Calculated properties

Within optB88-vdW, RbK2H2F (I4/mmm, No. 139) is found to have an atomic volume of 21.4 Å³ per atom.
Within OFR2, the iron nickel zinc nitride FeNi2ZnN (P4/mmm, No. 123) is found to have an atomic volume of 10.4 Å³ per atom.
IrRh2Al3 (Cmmm) was studied in vdW-DF3-opt2, where its atomic volume equals 13.4 Å³ per atom.
Within PET-OMat-S (machine-learned potential), HfAuAgZn (F-43m) is found to have an atomic volume of 17.7 Å³ per atom.